Simulation summary

* Co4TaZr (space group F-43m, cubic), iridium dopant on a cobalt site (IrCo), 1-in-16 replacement: HSE06 density of states within about 0.4 eV of the Fermi energy 0.531 states/eV per atom, degree of spin polarisation around EF 36.22 %, net μ_spin per cell 21.45 Bohr magnetons, maximum atom-resolved spin moment 1.875 Bohr magnetons
* Pd2YLa (space group P4/mmm, tetragonal), neutral palladium-on-yttrium antisite (PdY), calculated in a cell of 32 atoms: HSE06 density of states within about 0.4 eV of the Fermi energy 0.536 states/eV per atom